{"formula": "4H-SiC", "case": "F_C-Ti_Si pair, 4H polytype, charge 0, spin 1/2, on the hexagonal site of Si and the quasi-cubic site of C, about Cs symmetry, nucleus: Si with 3 C at 1.86 to 1.93 Å, 2.88 Å from the atom with the most spin, mean of 2 alike", "xc": "DD-PBE0 on HSE06 geometries", "remark": "the isotropic part lacks core polarization", "isotropic ²⁹Si hyperfine coupling a [MHz]": -70.0, "axial ²⁹Si hyperfine coupling b (A∥ = a + 2b) [MHz]": -12.2}